We ran HSE06 hybrid DFT on the point defect Ga_Zn in rhombohedral FeZnO₃ in R3̄, no. 148 (1 in 8) and found that its near-Fermi-level density of states (DOS, window half-width ≈ 0.4 eV) is 0.097 states/eV per atom, its spin polarization near the Fermi level is 100 %, its net spin magnetization integrated over the cell is 33 μB and its highest spin moment of any atom is 4.121 μB.
We ran r2SCAN meta-GGA on the (110) surface of Sc5RhAu4 in P4/mmm (4.7 Å film) and found that its E_surf is 1.2 J/m^2.
We ran HSE06 hybrid DFT on BaHfSn2O7 in C2 and found that its average electron effective mass is 0.42 m_0.
When the (010) surface of PtPdTe2Se2 in P21/c (9.8 Å film) is calculated with r2SCAN meta-GGA, the E_surf is 0.4 J/m^2.
When the point defect Sb_Ge (8-fold site) in tetragonal Ca₅Ge₃ in I4/mcm, no. 140 (1 in 12) is calculated with MS-PBEl (remark: doubtful: it includes the strain energy of another functional's geometry), the energy of substitution is -1.4 eV.
When the neutral point defect V_P (next to 3 Al and 3 In) in rhombohedral In₃AlP₄ in R3̄m, no. 166 (32-atom cell) is calculated with HSE06 hybrid DFT, the near-Fermi-level density of states (DOS, window half-width ≈ 0.4 eV) is 0.233 states/eV per atom.
When the point defect Si_C (site 2 of 6) in rhombohedral Al₄Hf₂ZrC₆ in R3m, no. 160 (1 in 24) is calculated with r2SCAN meta-GGA (remark: doubtful), the energy of substitution is 3.7 eV.
We ran r2SCAN+rVV10 on orthorhombic In₂MnTeO₈ in Cmmm, no. 65 and found that its calculated widest gap in the density of states around E_F is 1.028 eV and its calculated ε(lowest unoccupied) − ε(highest occupied) is 1.028 eV.
We ran GGA-PBEsol on tetragonal Ti₄TaN₄ in I4/m, no. 87 and found that its near-Fermi-level density of states (DOS, window half-width ≈ 0.2 eV) is 0.435 states/eV per atom, its G_H is 159.4 GPa, its E_Hill is 399.8 GPa, its elastic stiffness coefficient c11 is 544.1 GPa, its elastic stiffness coefficient c12 is 164.9 GPa and its elastic stiffness coefficient c13 is 135.4 GPa.
When monoclinic Ta₃ReS₆Se₂ in Cm, no. 8 is calculated with rVV10, the near-Fermi-level density of states (DOS, window half-width ≈ 0.4 eV) is 0.374 states/eV per atom.
We ran HSE06 hybrid DFT on the neutral point defect Snᵢ in trigonal Au₃In₄Sn₂ in P3̄m1, no. 164 (36-atom cell, from the pure elements) (remark: doubtful: it includes the strain energy of another functional's geometry) and found that its formation enthalpy is 2.0 eV.
We ran GGA-PBEsol on trigonal Ti₃Pt₂NiSi₃(112̄0) in P3m1, no. 156 (8.1 Å film) and found that its ionization potential is 3.9 eV.
When an ultrathin sheet of monoclinic HfPt₂S₃Se₃ in Cm, no. 8 (3 layers) is calculated with r2SCAN+D3(BJ), the cleavage energy is 0.4 J/m^2.
When Li3PrSb2 in P-3m1 is calculated with WC, the near-Fermi-level density of states (DOS, window half-width ≈ 0.2 eV) is 2.721 states/eV per atom, the spin polarization near the Fermi level is 99.55 % and the highest spin moment of any atom is 2.087 μB.
When Hf2Ni2AlAs in I-42d is calculated with GGA-PBEsol, the volume is 16 A^3/atom.
We ran r2SCAN meta-GGA on orthorhombic Sr₃MgPd₃ in Cmcm, no. 63 and found that its near-Fermi-level density of states (DOS, window half-width ≈ 0.4 eV) is 0.422 states/eV per atom, its G_H is 21.68 GPa, its E_Hill is 56.28 GPa, its ν_VRH is 0.298, its longitudinal acoustic velocity (polycrystalline average) is 3.704 km s⁻¹ and its transverse elastic wave velocity in the polycrystal is 1.988 km s⁻¹.
When the neutral point defect Si_Ni (site 2 of 5) in orthorhombic CoNi₅Si₆ in Pmm2, no. 25 (48-atom cell) is calculated with r2SCAN+rVV10, the near-Fermi-level density of states (DOS, window half-width ≈ 0.4 eV) is 0.305 states/eV per atom.
When trigonal Nb₄W₃C₃N₄ in P3m1, no. 156 is calculated with r2SCAN meta-GGA, the a is 2.939 angstrom and the unit-cell parameter c is 20.06 angstrom.
When the neutral point defect V_Mn in a sheet of CrMnSe₄ (36-atom cell) is calculated with r2SCAN meta-GGA, the near-Fermi-level density of states (DOS, window half-width ≈ 0.4 eV) is 0.391 states/eV per atom, the spin polarization near the Fermi level is 53.71 %, the net spin magnetization integrated over the cell is 24.92 μB and the highest spin moment of any atom is 3.273 μB.
When D019 Ti₃Sn in P6₃/mmc, no. 194 is calculated with PET-OMat-S (machine-learned potential), the heat of formation is -0.3 eV/atom.
We ran HISS+SOC on orthorhombic Sc₂Pt₂Ga(100) in Immm, no. 71 (8.5 Å film) (remark: doubtful: it includes the strain energy of another functional's geometry) and found that its E_surf is 1.7 J/m^2.
When monoclinic BaSrCrO₄(110) in P2₁/m, no. 11 (8.0 Å film) is calculated with r2SCAN meta-GGA, the magnetic moment per atom is 0.3 μB per atom.
We ran r2SCAN+rVV10 on the point defect Ir_Ti in LiNbO3-type zinc metatitanate in R3c, no. 161 (1 in 8) and found that its energy of substitution is 8.2 eV.
We ran GGA-PBEsol on orthorhombic CaMg₅Zn₂ in Immm, no. 71 and found that its volume is 22 A^3/atom.